1. a free-standing (001) film of 6 cation layers cut from polar orthorhombic (Pca21) ZrO2, polar axis c, 1×2 cell, with 2 × (OH⁻ added on the positive face and H⁺ added on the negative face), doped with 1 Al for Zr and 1 F for O per 53 Å² cell, dopants in the outermost cation layer at the polarization's negative face: PBEsol on r2SCAN+rVV10 geometries (remark: not checked against measurements; sensitive to the arrangement of H) ΔE_vac(doped) − ΔE_vac(undoped) with ΔE_vac taken as positive minus negative polar face -0.97 eV
2. a free-standing (111) film of 6 cation layers cut from polar orthorhombic (Pca21) HfO2, polar axis c, 1×2 cell, with 2 × (OH⁻ added on the positive face and H⁺ added on the negative face), doped with 2 Y for Hf and 1 O vacancy per 90 Å² cell, dopants in the outermost cation layer at the polarization's negative face: LDA on r2SCAN+rVV10 geometries (remark: not checked against measurements; sensitive to the arrangement of H) ΔE_vac(doped) − ΔE_vac(undoped) with ΔE_vac taken as positive minus negative polar face 0.45 eV
3. unsupported 6-cation-layer HfO2 (101) slab cleaved from the tetragonal P42/nmc phase, indexed on a 3.6 × 3.6 × 5.2 Å cell, with 2 H2O taken up on each face, doped with 1 Ti for Hf per 45 Å² cell, dopants in the outermost cation layer at the face with the lower vacuum level before doping: r2SCAN+rVV10 (remark: not checked against measurements; includes the doped film's leaving its phase; sensitive to the arrangement of H) change with doping in E_vac(high) − E_vac(low), with high and low denoting the faces as ranked before doping 1.66 eV
4. isolated slab with 6 metal-atom layers built from bulk ferroelectric Pca21 ZrO2 in the (001) orientation, 1×2 slab, polar c axis, OH⁻ and H⁺ adsorbed on the positive and negative faces respectively (2 each), 2 Sc-for-Zr substitution and 1 O vacancy, counts per 53 Å² cell, dopants mid-slab: LDA on r2SCAN+rVV10 geometries (remark: not checked against measurements; the doped film is only metastable; includes a lasting rearrangement of the host; includes a rearrangement of a face; sensitive to the arrangement of H; its sign can depend on which middle layer the dopants took) ΔE_vac(doped) − ΔE_vac(undoped) with ΔE_vac taken as positive minus negative polar face -1.31 eV